Calculated properties

Formula & System & Theory & Remark & Result \\
\hline
bare Mo(110) slab & C atom (bonded to 2 H and 2 C; C-C 1.53 to 1.54 Å) of intact adsorbed BuPO3H2, surface coverage 0.65 nm⁻² & r²SCAN ΔSCF on r²SCAN+rVV10 geometries & its lab check passed, but had no case like this & core-level C 1s binding energy (from the Fermi level, calibrated to one measured line) 285.83 eV \\
bare α-Al2O3(0001) & C atom (bonded to 2 C and 2 Co) of intact adsorbed dicobalt hexacarbonyl tert-butylacetylene, coverage 0.73 per nm² & r²SCAN ΔSCF on r²SCAN+rVV10 geometries & its lab check passed, but had no case like this; a bond of the surface opens & core-level C 1s binding energy (from the vacuum level of the adsorbate-free surface, calibrated to one measured line) 290.15 eV \\
uncovered (100) face of Si0.5Ge0.5, reconstructed into asymmetric dimers with primitive (2×2) periodicity & C atom (in C8H13Pt; bonded to H and 2 C, and to Si of the surface) of reacted Pt(MeCp)Me3 (split into C8H13Pt (on Ge and Si) and CH3 (on Si)), surface coverage 0.82 nm⁻² & HSE06 ΔSCF on r²SCAN+rVV10 geometries & its lab check passed, but had no case like this; one random arrangement of the alloy; other products may be lower & core-level C 1s binding energy (from the vacuum level of the adsorbate-free surface, calibrated to one measured line) 289.47 eV \\
pristine NiSi(010) in the Pnma setting with b as the smallest lattice parameter & C atom (bonded to H, C and Co, and to Si of the surface) of intact adsorbed dicobalt hexacarbonyl tert-butylacetylene, surface coverage 0.44 nm⁻² & PBEsol ΔSCF on r²SCAN+rVV10 geometries & its lab check passed, but had no case like this; the thin slab distorts; the surface is metastable, as it has a lower form; partly dissociated, with a bond stretched by over 18%; a bond of the surface opens & core-level C 1s binding energy (from the Fermi level, calibrated to one measured line) 283.12 eV \\
hydroxylated anatase TiO2(001), with 4.7 terminal OH per nm² & C atom (in C8H19O3Ti; bonded to 3 H and C; one of 6 alike) of the adsorbed product of the step O-Ti(OtBu)3* + H2O → O-Ti(OH)(OtBu)2* + tBuOH (earlier: Ti(OtBu)4 binds at O-H and loses OtBu as tBuOH), coverage 0.78 per nm² & HSE06 ΔSCF on r²SCAN+rVV10 geometries & its lab check passed, but had no case like this; the real surface's full reconstruction is left out; the product may have lower forms & core-level C 1s binding energy (from the vacuum level of the adsorbate-free surface, calibrated to one measured line) 290.16 eV \\
a-SiO2 functionalized with OH at 4.1 groups/nm² & C atom (in C2H7O3Si; bonded to 3 H and O; one of 2 alike) of the adsorbed product of the step O-Si(OMe)3* + H2O → O-Si(OH)(OMe)2* + MeOH (earlier: Si(OMe)4 binds at O-H and loses OMe as MeOH), surface coverage 0.69 nm⁻² & HSE06 ΔSCF on r²SCAN+rVV10 geometries & its lab check passed, but had no case like this; one small patch, and a learned potential made the glass; the surface is metastable, as it has a lower form; the product may have lower forms & core-level C 1s binding energy (from the vacuum level of the adsorbate-free surface, calibrated to one measured line) 292.20 eV \\
p(2×2) asymmetric-dimer reconstruction of clean Ge(100) & C atom (bonded to H and 2 C, and to Ge of the surface) of intact adsorbed MgCp2, surface coverage 0.78 nm⁻² & r²SCAN ΔSCF on r²SCAN+rVV10 geometries & its lab check passed, but had no case like this; partly dissociated, with a bond stretched by over 18% & core-level C 1s binding energy (from the vacuum level of the adsorbate-free surface, calibrated to one measured line) 289.28 eV \\
bare β-Si3N4 (0001) surface & C atom (bonded to 3 H and N; C-N 1.49 Å) of intact adsorbed Zr(NEtMe)4, surface coverage 0.67 nm⁻² & r²SCAN ΔSCF on r²SCAN+rVV10 geometries & its lab check passed, but had no case like this; the surface is metastable, as it has a lower form; partly dissociated, with a bond stretched by over 18% & core-level C 1s binding energy (from the vacuum level of the adsorbate-free surface, calibrated to one measured line) 290.46 eV \\
bare Al(111) slab & C atom (in C6H7; bonded to H and 2 C, and to Al of the surface; one of 4 alike) of reacted Pt(MeCp)Me3 (split into C3H9Pt (on Al) and C6H7 (on Al)), surface coverage 0.91 nm⁻² & PBEsol ΔSCF on r²SCAN+rVV10 geometries & its lab check passed, but had no case like this; other products may be lower & core-level C 1s binding energy (from the Fermi level, calibrated to one measured line) 284.94 eV \\
O-covered W(110) (0.50 ML, threefold sites, 2×1) & C atom (in C6H14N; bonded to 3 H and C; one of 4 alike) of the adsorbed product of the step SiH3(NiPr2) → SiH3* + NiPr2*, surface coverage 0.88 nm⁻² & r²SCAN ΔSCF on r²SCAN+rVV10 geometries & its lab check passed, but had no case like this; the product may have lower forms & core-level C 1s binding energy (from the Fermi level, calibrated to one measured line) 284.29 eV \\
bare Ti(0001) slab & C atom (in C6H5CoO; bonded to H, 2 C and Co; one of 4 alike) of the adsorbed product of the step CoCp(CO)2 → Co(C5H5)(CO)* + CO*, surface coverage 0.84 nm⁻² & r²SCAN ΔSCF on r²SCAN+rVV10 geometries & its lab check passed, but had no case like this; the product may have lower forms & core-level C 1s binding energy (from the Fermi level, calibrated to one measured line) 284.53 eV \\
bare w-ZnO(10-10) & C atom (in CH3; bonded to 3 H, and to Zn of the surface) of the adsorbed product of the step AlMe3 → AlMe2* + Me*, surface coverage 0.75 nm⁻² & HSE06 ΔSCF on r²SCAN+rVV10 geometries & its lab check passed, but had no case like this; the product may have lower forms & core-level C 1s binding energy (from the vacuum level of the adsorbate-free surface, calibrated to one measured line) 287.82 eV \\